Computed values

We ran r²SCAN on tetragonal YFe [I4_1/amd] and found that its formation energy is 0.1 eV atom⁻¹.
When ZrW [Fd-3m] is calculated with r²SCAN, the formation energy is 0.0 eV atom⁻¹.
When monoclinic ErZrSbO5 [P2_1/c] is calculated with r2SCAN+rVV10, the formation energy is -3.2 eV atom⁻¹.
We ran r²SCAN on SrScO2 [Fd-3m] and found that its formation energy is -3.0 eV atom⁻¹.